Simulation summary

PBE run on B4Hf3Ti (space group Cmmm), under 12 GPa pressure finished: electronic DOS in a window of about ±0.2 eV centered on the Fermi energy = 0.494 states/eV per atom
optB88-vdW run on As2Cu2Sr (space group P-3m1), +1.2% (0001) biaxial strain finished: electronic DOS in a window of about ±0.2 eV centered on the Fermi energy = 0.726 states/eV per atom
PBE run on HfS2Se2Sn, two-dimensional structure finished: electronic DOS in a window of about ±0.2 eV centered on the Fermi energy = 0.164 states/eV per atom
r2SCAN run on Ge2Si2Ti3Zr (space group Pm), -0.5% (001) biaxial strain finished: electronic DOS in a window of about ±0.2 eV centered on the Fermi energy = 0.362 states/eV per atom, E(ε) − E(0) = 0.698 meV/atom, ⟨σ∥⟩ (tension positive) = -1.301 GPa